crystal  case  functional  remark  result
loss of one H atom from adsorbed CH<sub>3</sub>CH<sub>2</sub>CH<sub>2</sub> to the W(110) surface, leaving CH<sub>3</sub>CHCH<sub>2</sub>* and H*  -  r2SCAN+rVV10//rev-vdW-DF2  not checked against measurements  reaction energy with each species adsorbed separately -0.73 eV
elementary step Mo(CO)3* → Mo(CO)2* + CO* over the Si termination of hexagonal MoSi2(10-11)  -  rev-vdW-DF2  this method puts whole depositions too far uphill; the surface itself rearranges  reaction energy with each species adsorbed separately 0.47 eV
amorphous Si<sub>3</sub>N<sub>4</sub> with surface densities of 4.3 NH<sub>2</sub> and 4.3 NH per nm²  reaction N-H* + MoO2Cl2 → N-MoO2Cl* + HCl at a full inhibitor layer of butyltrihydroxysilane (bound by Si(nBu)(OH)3 + NH2* → SiC4H11O3* + NH3; 3.4 per nm²), 1.16 nm² surface unit cell  HSE06-D3(BJ)//r2SCAN+rVV10  not checked against measurements; its edge-sharing tetrahedra may be unusually reactive; one patch of a glass that a learned potential made; other bonds change too; the separated products may be too high; the slab has a lower form  E(separated products) − E(separated reactants) 1.28 eV
amorphous HfO2 with 6.7 OH per nm²  reaction O-H* + HfCl4 → O-HfCl3* + HCl at a full inhibitor layer of ethanethiol (bound by EtSH + OH* → C2H5S* + H2O; 3.3 per nm²), 1.19 nm² cell  HSE06-D3(BJ)//r2SCAN+rVV10  not checked against measurements; one patch of a glass that a learned potential made; the separated products may be too high  E(separated products) − E(separated reactants) -0.83 eV
SiHCH<sub>3</sub>* → CH<sub>3</sub>* + SiH* on Si-terminated CoSi<sub>2</sub>(111)  -  RPBE//rev-vdW-DF2  not checked against measurements  reaction energy with each species adsorbed separately 0.01 eV
amorphous SiO<sub>2</sub> containing one OH for every six silicon atoms (simulated as Si<sub>36</sub>O<sub>75</sub>H<sub>6</sub>)  reaction Si-OH + HF → Si-F + H2O of one molecule with one Si-OH bond, reaction at Si in 4-fold O coordination, cleaving a representative 1.61 Å bond to O that links 1 H and 1 Si at an angle of 124°  rev-vdW-DF2 on r2SCAN+rVV10 geometries  the same calculation in r2SCAN+rVV10 missed its lab check on reaction energies; the glass is a bond-switching model  reaction energy (relative to the gas-phase molecule and pristine glass, by-product in the gas phase, negative if exothermic) -0.23 eV
Mo(110) with a terrace F density of 8.0 per nm²  etch step *MoF4 + *F → MoF5(g) (the Mo is an adatom, and takes F from the terrace), surface unit cell of 1.12 nm²  RPBE//r2SCAN+rVV10  not checked against measurements; the open-shell product is less sure  net reaction energy after product desorption 1.80 eV; energy to desorb the gaseous product from its lowest-energy adsorbed form found 1.85 eV
NiAl(110) with a terrace Cl coverage of 6.5 nm⁻²  etch step *AlCl + *Cl → AlCl2(g) (the Al is an adatom, and takes Cl from the terrace), surface unit cell of 0.92 nm²  r2SCAN+rVV10  not checked against measurements  ΔE<sub>r</sub> for forming the adsorbed products, before they desorb -0.13 eV; ΔE<sub>rxn</sub> with the product adsorbed in its lowest-energy form found -0.54 eV
otherwise H-passivated 4H-SiC(11-20)  reaction SiHCl(g) → SiHCl* (addition to dangling bonds; one Si atom bonds to the bare site) at a bare Si atom, adjacent C-H group, surface supercell of 1.07 nm²  rev-vdW-DF2//r2SCAN+rVV10  not checked against measurements  reaction energy relative to the separated reactants -2.13 eV
the reaction Ir(EtCp)(cod)* → Ir(cod)* + (EtCp)* on Si-terminated IrSi(011) (axes b < a < c)  cod: 1,5-cyclooctadiene  r2SCAN+rVV10//rev-vdW-DF2  this method puts whole depositions too far uphill  reaction energy with each species adsorbed separately -2.41 eV
amorphous Al<sub>2</sub>O<sub>3</sub> with 7.2×10¹⁴ OH/cm²  reaction CHO2* + H* → H2 + CO2* at a full inhibitor layer of HCOOH (bound by HCOOH + OH* → CHO2* + H2O; 4.5 per nm²), 1.11 nm² surface unit cell  HSE06-D3(BJ)//r2SCAN+rVV10  r2SCAN+rVV10 missed its lab check on layers' densities and losses; a product that is written as adsorbed lies loose; one patch of a glass that a learned potential made; other bonds change too; the initial surface has a lower form; the slab has a lower form  reaction energy including product desorption 1.13 eV
formation of Ti(CH<sub>3</sub>)Cl<sub>2</sub>* and HCl* from Ti(CH<sub>3</sub>)Cl<sub>3</sub>* and H* on Al-terminated γ-TiAl(110)  -  r2SCAN+rVV10//rev-vdW-DF2  this method puts whole depositions too far uphill; the energy of spin polarization is rev-vdW-DF2's; the slab's lower magnetic state isn't used  reaction energy with each species adsorbed separately 2.32 eV